As-doped layered hexagonal Al₀.₇₅Sc₀.₂₅N, held flat, with As on 8.33% of anion sites, unstressed, disorder represented by a single Al₃₆Sc₁₂N₄₄As₄ quasirandom cell; r²SCAN+rVV10; mean Bader charge of Al: 2.49 e; mean Bader charge of Sc: 1.85 e; mean Bader charge of N: -2.36 e; mean Bader charge of As: -2.02 e
layered hexagonal AlN alloyed with Be and Si (25% and 25% of the cation sublattice, respectively), flat layers imposed, unstressed, disorder represented by a single Al₂₄Be₁₂Si₁₂N₄₈ quasirandom cell; r²SCAN+rVV10; mean Bader charge of Al: 2.53 e; mean Bader charge of Be: 1.75 e; mean Bader charge of Si: 3.17 e; mean Bader charge of N: -2.49 e